r2SCAN+rVV10 predicts that a Br atom (bonded to Hf, and to Hf of the surface; one of 3 alike) of intact adsorbed HfBr4 on OH-terminated m-HfO2(-111) (terminal OH: 2.3 nm⁻², bridging OH: 2.3 nm⁻²) (coverage 0.76 per nm²) (remark: at best metastable, as a reacted form is lower; a bond of the surface opens) has a Br-Hf bond distance of 2.78 angstrom, a Br(adsorbate)-Hf(surface) bond distance of 2.98 angstrom and a height above the topmost non-hydrogen atom of the adsorbate-free surface of 0.8 angstrom.